r2SCAN gives Y₃MgO (yttrium magnesium oxide) (Pm-3m) an elastic shear modulus of 53 GPa and a Young's modulus of 127 GPa. r2SCAN predicts that ScCuGe (scandium copper germanide) (P-62m) has a ρ of 6.23 g cm⁻³, an E_compound − E_competing phases of -62 meV atom⁻¹, an E_coh of 4.64 eV per atom and an electronic DOS g(EF) of 0.15 per eV per atom. r2SCAN+rVV10 gives intermetallic K₄Pt (R-3m) a heat of formation of 0.06 eV per atom. HSE06 gives MgZnS2 (Pna21) a magnetization M of 0.00 Bohr magnetons per atom. Boltzmann equation in r2SCAN gives RuAsP (Pmn2₁) (temperature: 300) a Tr(κL)/3 (r2SCAN, T = 300 K) of 32.5 W/m·K, a smallest principal value of the lattice thermal conductivity tensor at room temperature from the Boltzmann transport equation with r²SCAN of 30.84 W/m·K, a ratio of maximum to minimum directional lattice thermal conductivity at room temperature from the Boltzmann transport equation with the r2SCAN functional of 1.09, an average relative linewidth ⟨Γ/ω⟩ at room temperature from the r2SCAN phonon Boltzmann equation of 0.40 % and a fraction of the phonon thermal conductivity carried by interband tunneling at room temperature (r2SCAN BTE) of 0.00 %. PBEsol gives CaAu₂Si₂ (calcium gold silicide) (I4/mmm) a heat of formation of -0.55 eV per atom. r2SCAN predicts that Li₅RhN₄ (lithium rhodium nitride) (P4/m) (spin-orbit: if heavy) has a logarithmic average phonon frequency ω_log of 22.5 meV, an intrinsic London penetration depth from r²SCAN, with any correction for spin-orbit coupling of 61 nm, a ξ0 (clean limit, r2SCAN + any SOC correction) of 160 nm, a relative spread of the superconducting gap over the Fermi surface (r2SCAN, with any SOC correction) of 89 % and a r2SCAN λ⟨ω²⟩ with spin-orbit correction where applied of 861 meV². r2SCAN+rVV10 gives BiSnPS (Pmn2₁) an average volume per atom of 26.0 Å^3/atom.